DFT results

formula; space group; functional; mean distance from the Sc site to its 6 nearest neighbours [Å]
W₂ScCuO₈; C2/c, #15; DFT-PBEsol; 2.100
Ge₂ScSb₃Te₄Se₄; Cm, #8; DFT-PBEsol; 2.832